Simulation summary

When tetragonal Ni2LaAsP [P4/nmm, no. 129] is calculated with r2SCAN meta-GGA, the atomic volume is 16 Å³/atom. We ran r2SCAN meta-GGA on Na4Au2BiP [Amm2] and found that its hole effective mass along the a axis is 0.14 m0, its c-axis hole effective mass is 1.4 m0 and its mh* along b is 1.6 m0. We ran r2SCAN+rVV10 on Ba3As2S8 [R-3m] and found that its ΔHf is -1.3 eV per atom. We ran r2SCAN+rVV10 on orthorhombic NpYLiS4 [Imma, no. 74] and found that its electron effective mass along the b axis is 4.7 m0, its effective mass of electrons along the crystallographic c axis is 12 m0 and its effective electron mass in the a direction is 25 m0. When monoclinic V4Pd3Te16 [C2/m, no. 12] is calculated with r2SCAN+rVV10, the average Pd Bader charge is -0.22 e, the average V Bader charge is 1.14 e and the average Te Bader charge is -0.24 e. We ran r2SCAN shifted to the HSE06 gap on trigonal MoNbAgO6 [P-31c, no. 163] and found that its long-wavelength index of refraction is 2.59, its ion-clamped dielectric constant is 6.72, its optical constant n at 589 nm is 3.00, its static electronic birefringence is 0.111, its 589 nm birefringence is 0.007 and its threshold energy for direct absorption of 1 per micrometer is 2.25 eV. We ran r2SCAN+U on monoclinic AmGe2VO7 [C2, no. 5] and found that its electron density-of-states effective mass is 8.3 m0, its effective density of states in the conduction band at 300 K is 6e+20 per cm³, its energy of the next same-spin conduction band above the lowest conduction band is 0.56 eV, its absolute energy difference between the majority- and minority-spin conduction band edges is 1.69 eV, its hole effective mass is 12 m0 and its valence-band density-of-states effective mass is 7.7 m0. When tetragonal TeSe [I4/mmm, no. 139] is calculated with r2SCAN+rVV10, the hyperbolic spectral bandwidth Δ(ħω) is 0.78 eV and the mean imaginary dielectric constant ε₂ due to interband transitions at wavelengths of 800 to 2500 nm is 37. We ran r2SCAN+rVV10 on orthorhombic Ag4NaBr6 [Amm2, no. 38] and found that its intraband plasma frequency is 1.97 eV, its root-mean-square Fermi velocity is 3.00 ×10⁵ m/s, its product of resistivity and mean free path is 40.7 ×10⁻¹⁶ Ω m², its min. plasma freq. is 0.69 eV, its largest intraband plasma frequency is 3.13 eV and its ρλ along the most favorable axis is 16.4 ×10⁻¹⁶ Ω m². When tetragonal In2Pt9Sb [P4/mmm, no. 123] is calculated with r2SCAN meta-GGA, the atomic volume is 16 Å³/atom. We ran r2SCAN meta-GGA on orthorhombic TiNpCuS4 [Imma, no. 74] and found that its theoretical E_gap is 0.0 eV. We ran r2SCAN+U on trigonal Nb6Mn3O11 [P-3m1, no. 164] and found that its electron effective mass m* is 1.60 m0. When tetragonal In9MgLa2 [P4/mmm, no. 123] is calculated with r2SCAN meta-GGA, the absorptive part of the interband relative permittivity at 3 eV is 8.8 and the absorptive part of the interband relative permittivity at 5 eV is 4.3. We ran r2SCAN meta-GGA on CaGaTaO5 [C2/c] and found that its average Ca Bader charge is 1.66 e, its average Ga Bader charge is 1.95 e, its average Ta Bader charge is 3.07 e and its average O Bader charge is -1.34 e. When Y2AuSn [Amm2] is calculated with r2SCAN meta-GGA, the real dielectric function ε1(633 nm) is 0.13 and the Im(ε) at 633 nm is 19. We ran r2SCAN meta-GGA on trigonal Pb2NaCs3F9 [P-3m1, no. 164] and found that its reflectance at a wavelength of 450 nm is 6 %, its reflectance at a wavelength of 550 nm is 4 %, its reflectance at a wavelength of 633 nm is 7 % and its reflectance at a wavelength of 650 nm is 8 %. When Sr3Ag2O5 [Immm] is calculated with r2SCAN meta-GGA, the absorptive part of the interband relative permittivity at 0.5 eV is 0.15, the absorptive part of the interband relative permittivity at 0.75 eV is 5.7, the absorptive part of the interband relative permittivity at 1 eV is 6.6, the absorptive part of the interband relative permittivity at 1.25 eV is 2.4, the absorptive part of the interband relative permittivity at 1.5 eV is 0.79 and the absorptive part of the interband relative permittivity at 2 eV is 1.2. We ran r2SCAN meta-GGA on rhombohedral GaMgTlO4 [R3m, no. 160] and found that its energy above hull (E_hull) is 43 meV per atom, its cohesive energy is 4.43 eV per atom, its D_calc is 7.05 g/cm^3 and its formation energy per atom including spin-orbit coupling is -1.844 eV per atom. We ran r2SCAN meta-GGA on hexagonal Al3Rh2FeTi3 [P-62m, no. 189] and found that its atomic volume is 15 Å³/atom. When orthorhombic AcBS3 [Pna21, no. 33] is calculated with r2SCAN + spin-orbit coupling, the VB spin splitting is 3 meV, the valence-band spin-splitting strength αv is 0.09 eV Å and the CB spin splitting is 30 meV. When monoclinic V8CN2 [C2/m, no. 12] is calculated with r2SCAN meta-GGA, the principal EFG component Vzz at the C site is -0.71 ×10²¹ V/m², the asymmetry parameter of the electric field gradient at C is 0.16, the principal EFG component Vzz at the N site is 2.08 ×10²¹ V/m², the asymmetry parameter of the electric field gradient at N is 0.85, the N quadrupolar coupling magnitude is 1.03 MHz and the highest ν_NQR(N) is 0.991 MHz. When Pa2RhC2 [I4/mmm] is calculated with r2SCAN meta-GGA, the reflectance dip wavelength is 700 nm and the reflectance at the dip minimum is 46 %. When rhombohedral ordered CsI0.5Br0.5 [R-3m, no. 166] is calculated with r2SCAN+rVV10, the energy above hull (E_hull) is 45 meV per atom, the cohesive energy is 3.01 eV per atom, the D_calc is 3.81 g/cm^3 and the formation energy per atom including spin-orbit coupling is -1.879 eV per atom. When orthorhombic Bi2CaF11 [Ibam, no. 72] is calculated with HSE06 hybrid DFT, the theoretical E_gap is 0.0 eV.